{"compound": "tetragonal La2Ag2O2TeSe", "space_group": "P4mm, no. 99", "system": "negative charge carriers (e⁻)", "method": "HSE06 with spin–orbit coupling", "Seebeck coefficient at 900 K (doping 1e+18 per cm³) [μV/K]": -489, "Seebeck coefficient at 900 K (doping 1e+19 per cm³) [μV/K]": -295, "Seebeck coefficient at 900 K (doping 1e+20 per cm³) [μV/K]": -130}